{"formula": "YNi₂TaO₆", "sg": "#146", "xc": "PBEsol", "bulk modulus B0 [GPa]": 164}
{"formula": "CsScS₂", "sg": "#194", "case": "on the lattice of CsTmS2", "xc": "PBEsol", "bulk modulus B0 [GPa]": 32}
{"formula": "VPd₅Te", "sg": "#123", "xc": "MACE-MPA-0 (machine-learned potential)", "bulk modulus B0 [GPa]": 109}
{"formula": "Mg₂Pt₉Ni", "sg": "#123", "xc": "PBEsol", "bulk modulus B0 [GPa]": 231}
{"formula": "K₂ScTlI₆", "sg": "#146", "xc": "PET-MAD-S 1.6+D3(BJ) (machine-learned potential)", "bulk modulus B0 [GPa]": 12}
{"formula": "KPrS2", "sg": "R-3m", "xc": "PBEsol", "bulk modulus B0 [GPa]": 41}
{"formula": "ordered Hf₃Sn₀.₅Si₀.₅", "sg": "#200", "case": "on the lattice of Hf6WSi", "xc": "r2SCAN", "bulk modulus B0 [GPa]": 134}
{"formula": "Ba₂NbSnO₆", "sg": "#123", "xc": "SevenNet-l3i5 (machine-learned potential)", "bulk modulus B0 [GPa]": 113}
{"formula": "HfSeH2", "sg": "R3m", "xc": "PBEsol", "bulk modulus B0 [GPa]": 115}
{"formula": "NbW₄V₅", "sg": "#123", "case": "on the lattice of NbW4Mo5", "xc": "PBEsol", "bulk modulus B0 [GPa]": 169}
{"formula": "ordered In₀.₈Ga₀.₂P₀.₄As₀.₆", "sg": "#8", "xc": "PET-OMAD-S (machine-learned potential)", "bulk modulus B0 [GPa]": 59}
{"formula": "ScCuPb", "sg": "#186", "xc": "PET-OMat-S (machine-learned potential)", "bulk modulus B0 [GPa]": 76}
{"formula": "HfCr₄In₃", "sg": "#123", "xc": "PBEsol", "bulk modulus B0 [GPa]": 110}
{"formula": "Gd₂Li₂In", "sg": "#127", "xc": "r2SCAN", "bulk modulus B0 [GPa]": 40}
{"formula": "MnZn3Pt12", "sg": "Im-3m", "xc": "r2SCAN", "bulk modulus B0 [GPa]": 233}
{"formula": "Sr2TeCl2", "sg": "R-3m", "case": "on the lattice of Sr2TeBr2", "xc": "vdW-DF-cx", "bulk modulus B0 [GPa]": 17}
{"formula": "PdNi3", "sg": "I4/mmm", "xc": "EAM (force field)", "bulk modulus B0 [GPa]": 157}
{"formula": "CrAl", "sg": "#129", "xc": "HSE06", "bulk modulus B0 [GPa]": 172}
{"formula": "ordered CdSe₀.₈Te₀.₂", "sg": "#160", "xc": "SevenNet-0 (machine-learned potential)", "bulk modulus B0 [GPa]": 42}
{"formula": "NbPt₂Ni", "sg": "#139", "xc": "GAM", "bulk modulus B0 [GPa]": 214}
{"formula": "CaZn₇O₁₂", "sg": "#204", "xc": "PET-OMat-S (machine-learned potential)", "bulk modulus B0 [GPa]": 108}
{"formula": "Ca₂PdH₄", "sg": "#139", "xc": "LDA", "bulk modulus B0 [GPa]": 61}
{"formula": "Sr₂Au₃ZnGa₄", "sg": "#115", "xc": "r2SCAN", "bulk modulus B0 [GPa]": 74}
{"formula": "Ta₂FeIr₃", "sg": "#65", "case": "on the lattice of V2FeIr3", "xc": "PBEsol", "bulk modulus B0 [GPa]": 492}
{"formula": "Sc₃Ni₂Zn", "sg": "#123", "xc": "PET-OMat-S (machine-learned potential)", "bulk modulus B0 [GPa]": 91}
{"formula": "Ti5MoSi2", "sg": "P-4m2", "xc": "PET-OMat-S (machine-learned potential)", "bulk modulus B0 [GPa]": 141}
{"formula": "W₂Ru₃IrCo₂", "sg": "#25", "xc": "SevenNet-0 (machine-learned potential)", "bulk modulus B0 [GPa]": 272}
{"formula": "ordered SnNBr₀.₅I₀.₅", "sg": "#25", "xc": "rev-vdW-DF2", "bulk modulus B0 [GPa]": 37}
{"formula": "Ni6CuAgIn4", "sg": "I4/mmm", "case": "on the lattice of Ni6CuAgAl4", "xc": "PBEsol", "bulk modulus B0 [GPa]": 314}
{"formula": "Mg₄Sb₂N", "sg": "#139", "xc": "PBEsol", "bulk modulus B0 [GPa]": 67}
{"formula": "Cd₃Zn₃S₂Se₄", "sg": "#156", "xc": "PET-MAD-S 1.6 (machine-learned potential)", "bulk modulus B0 [GPa]": 58}
{"formula": "Ti₂Ir₆B", "sg": "#225", "xc": "PET-OMat-S (machine-learned potential)", "bulk modulus B0 [GPa]": 275}